First-principles data

When the gas-phase dissociative electron attachment e⁻ + B(NH2)(NHtBu)2 → B(NHtBu)2⁻ + NH2 is calculated with ωB97M-V//ωB97X-D3(BJ) (remark: not checked against measurements), the thermochemical reaction threshold ΔE(0 K) is 5.01 eV.
When the gas-phase dissociative ionization e⁻ + AlMe(NMe2) → AlMe + NMe2⁺ (rearranged) + 2 e⁻ is calculated with r2SCAN-D4//ωB97X-D3(BJ) (remark: not checked against measurements), the thermochemical reaction threshold ΔE(0 K) is 8.49 eV.
When the gas-phase dissociative electron attachment e⁻ + CoCp(PF3) → CoCp⁻ + PF3 is calculated with B2GP-PLYP-D3(BJ)//ωB97X-D3(BJ) (remark: not checked against measurements; a structure keeps a stray imaginary mode), the thermochemical reaction threshold ΔE(0 K) is 1.24 eV.
We ran CCSD(T)//ωB97X-D3(BJ) on the gas-phase dissociative ionization e⁻ + Sc(NH2)(OEt)2 → Sc(OEt)2 + NH2⁺ + 2 e⁻ (remark: not checked against measurements) and found that its thermochemical reaction threshold ΔE(0 K) is 15.42 eV.
We ran B2GP-PLYP-D3(BJ)//ωB97X-D3(BJ) on the gas-phase ion-pair formation e⁻ + InMe2(iPr-amd) → InMe(iPr-amd)⁺ + CH3⁻ + e⁻ (iPr-amd: N,N'-diisopropylacetamidinato) (remark: not checked against measurements) and found that its thermochemical reaction threshold ΔE(0 K) is 8.03 eV.
When the gas-phase dissociative electron attachment e⁻ + ScEt2(OH) → ScEt2 + OH⁻ is calculated with r2SCAN-D4//ωB97X-D3(BJ) (remark: not checked against measurements), the thermochemical reaction threshold ΔE(0 K) is 4.00 eV.
We ran CCSD(T)//ωB97X-D3(BJ) on the gas-phase dissociative ionization e⁻ + Ni(CO)2(NCMe) → Ni(CO)2 + MeCN⁺ + 2 e⁻ (NCMe: acetonitrile) (remark: not checked against measurements; some of this molecule's thresholds have a large triples correction) and found that its thermochemical reaction threshold ΔE(0 K) is 13.25 eV.
We ran B2GP-PLYP-D3(BJ)//ωB97X-D3(BJ) on the gas-phase dissociative ionization e⁻ + ScH(NMe2)2 → Sc(NMe2)2 + H⁺ + 2 e⁻ (remark: not checked against measurements) and found that its thermochemical reaction threshold ΔE(0 K) is 16.71 eV.
We ran PBE0-D3(BJ)//ωB97X-D3(BJ) on the gas-phase dissociative electron attachment e⁻ + TiH(iPr)3 → TiH(iPr)2 + iPr⁻ (remark: not checked against measurements) and found that its thermochemical reaction threshold ΔE(0 K) is 2.58 eV.
When the gas-phase ion-pair formation e⁻ + TaCl(NMe2) → TaCl⁻ + NMe2⁺ (rearranged) + e⁻ is calculated with ωB97M-V//ωB97X-D3(BJ) (remark: not checked against measurements; a ground state's spin is unsure; spin-contaminated), the thermochemical reaction threshold ΔE(0 K) is 8.82 eV.
When the gas-phase dissociative ionization e⁻ + Cu(NMe2) → Cu + NMe2⁺ (rearranged) + 2 e⁻ is calculated with CCSD(T)//ωB97X-D3(BJ) (remark: not checked against measurements), the thermochemical reaction threshold ΔE(0 K) is 7.83 eV.
When the gas-phase dissociative electron attachment e⁻ + Ti(NHMe)(NMe2)3 → Ti(NMe2)3 + NHMe⁻ is calculated with PBE0-D3(BJ)//ωB97X-D3(BJ) (remark: not checked against measurements), the thermochemical reaction threshold ΔE(0 K) is 3.18 eV.
When the gas-phase dissociative electron attachment e⁻ + MgCpCl → MgCl + Cp⁻ is calculated with B2GP-PLYP-D3(BJ)//ωB97X-D3(BJ) (remark: not checked against measurements), the thermochemical reaction threshold ΔE(0 K) is 1.76 eV.
When the gas-phase dissociative electron attachment e⁻ + SeMe(NiPr2) → SeMe + NiPr2⁻ is calculated with CCSD(T)//ωB97X-D3(BJ) (remark: not checked against measurements), the thermochemical reaction threshold ΔE(0 K) is 1.20 eV.
When the gas-phase ion-pair formation e⁻ + Ru(CO)2(tBu-dad) → Ru(CO)(tBu-dad)⁻ + CO⁺ + e⁻ (tBu-dad: 1,4-di-tert-butyl-1,4-diazabutadiene) is calculated with PBE0-D3(BJ)//ωB97X-D3(BJ) (remark: not checked against measurements; a ground state's spin is unsure), the thermochemical reaction threshold ΔE(0 K) is 15.16 eV.
When the gas-phase ion-pair formation e⁻ + Si(GeH3)(NMe2)3 → Si(NMe2)3⁺ + GeH3⁻ + e⁻ is calculated with r2SCAN-D4//ωB97X-D3(BJ) (remark: not checked against measurements), the thermochemical reaction threshold ΔE(0 K) is 6.41 eV.
When the gas-phase dissociative ionization e⁻ + Sb(tBu)Cl2 → Sb(tBu)Cl⁺ + Cl + 2 e⁻ is calculated with r2SCAN-D4//ωB97X-D3(BJ) (remark: not checked against measurements), the thermochemical reaction threshold ΔE(0 K) is 11.11 eV.
We ran ωB97M-V//ωB97X-D3(BJ) on the gas-phase dissociative ionization e⁻ + PdCpH → PdCp + H⁺ + 2 e⁻ (remark: not checked against measurements; unsure, as CCSD(T) disagrees; a structure keeps a stray imaginary mode) and found that its thermochemical reaction threshold ΔE(0 K) is 15.78 eV.
When the gas-phase ion-pair formation e⁻ + SbH(NEtMe)2 → Sb(NEtMe)2⁺ + H⁻ + e⁻ is calculated with ωB97M-V//ωB97X-D3(BJ) (remark: not checked against measurements), the thermochemical reaction threshold ΔE(0 K) is 7.90 eV.
We ran r2SCAN-D4//ωB97X-D3(BJ) on the gas-phase ion-pair formation e⁻ + Ni(dmae)2 → Ni(dmae)⁻ + dmae⁺ (rearranged) + e⁻ (dmae: 2-dimethylaminoethoxo) (remark: not checked against measurements; a ground state's spin is unsure) and found that its thermochemical reaction threshold ΔE(0 K) is 9.04 eV.